Simulation summary

| crystal | case | method | remark | result |
|---|---|---|---|---|
| Si(100)-(2×1):H,OH (one of each per dimer, OH at the same end of every dimer in a row) | band of the Si-H stretch of SiH bonded to three Si (4 modes per cell), lateral cell size 1.2 nm² | r2SCAN+rVV10 | - | harmonic wavenumber of the band's lowest mode 2146 cm-1; harmonic wavenumber of the band's highest mode 2152 cm-1 |
| β-Si₃N₄(0001) covered with NH₂ (6.0 nm⁻²) and NH (6.0 nm⁻²) | band of the symmetric N-C stretch of CH3 bonded to N (mixed with the rock of CH3 bonded to N; 2 modes per cell) at the reacting site after the step N-H* + HfCp(NMe2)3 → N-Hf(C5H5)(NMe2)2* + HNMe2, lateral cell size 1.5 nm² | r2SCAN+rVV10 | such values missed their lab check in r2SCAN+rVV10; the product may have lower forms | harmonic wavenumber of the band's lowest mode 962 cm-1; harmonic wavenumber of the band's highest mode 977 cm-1; harmonic wavenumber (as seen by a field normal to the surface) 973 cm-1; harmonic wavenumber (as seen by a field parallel to the surface) 968 cm-1 |
| α-cristobalite SiO₂(101) slab bearing 4.9 NH₂ per square nanometer of surface | band of the antisymmetric deformation of CH3 bonded to N (mixed with the antisymmetric deformation of CH3 bonded to C; 6 modes per cell) at the reacting site after the step N-H* + Hf(NEtMe)4 → N-Hf(NEtMe)3* + HNEtMe, lateral cell size 1.6 nm² | r2SCAN+rVV10 | such values missed their lab check in r2SCAN+rVV10; one of several forms of this termination; the product may have lower forms | harmonic wavenumber of the band's lowest mode 1459 cm-1; harmonic wavenumber of the band's highest mode 1497 cm-1; harmonic wavenumber (as seen by a field normal to the surface) 1475 cm-1; harmonic wavenumber (as seen by a field parallel to the surface) 1482 cm-1 |